HSE06 ΔSCF gives a Hf atom (bonded to 6 O at 2.10 to 2.60 Å and 1 Hf at 3.56 Å; 1.8 Å from the defect's centre; 6.4 Å into the monoclinic HfO2 from the other interface) at an O vacancy (charge -2; 5.9 Å into the monoclinic HfO2 from the interface) in a stack of monoclinic HfO₂(001)/amorphous SiO₂ stack (remark: atoms' shifts narrowly missed their lab check; one small model of the interface; the frozen core made Hf's shifts 21% too large in test molecules) a Hf 4f BE shift vs. the mean BE inside defect-free m-HfO₂ of -2.11 eV.